crystal & space group & functional & remark & E$_{mix}$ (ref. Al$_3$N$_2$P and Al$_3$N$_2$As, both Cmc21) [meV atom⁻¹] \\
\hline
Al$_6$N$_4$AsP & Cm & MS2 & doubtful: it includes the strain energy of another functional's geometry & 1.814 \\